Computed values

Task: estimate the r²SCAN molecular dynamics result for the recoil ejection of Hf from the surface of rearranged form of bare monoclinic HfO2(001), then modified (O replaced by 2 F: 2.8 per nm²) (kick along the outward normal to the Hf atom, which has 4 Hf-O and 2 Hf-F bonds to the surface and lies 1.21 Å below the highest atom, 1.06 nm² cell at 0 K, one trajectory after a recoil of 17.24 eV, the departing fragment being the kicked atoms with any ligands that hung on them, less any that have broken away).
Answer: rise of the departing fragment (at 13.74 fs) 0.58 Å, rise of the departing fragment (at 25.52 fs) 1.02 Å, rise of the departing fragment (at 41.54 fs) 1.55 Å, rise of the departing fragment (at 58.96 fs) 2.04 Å, rise of the departing fragment (at 79.94 fs) 2.51 Å and rise of the departing fragment (at 109.33 fs) 3.02 Å